Formula  Case  Theory  Remark  Density of states within about 0.2 eV of the Fermi level [states/eV per atom]
PtPd8Sn2  (001) surface slab, ~12 Å thick, indexed on the ordered crystal's axes, outermost Pd replaced by Au  r²SCAN  doubtful  0.556
RhPdZnGa  (110) surface slab, thickness t ≈ 8 Å  rev-vdW-DF2  doubtful  0.379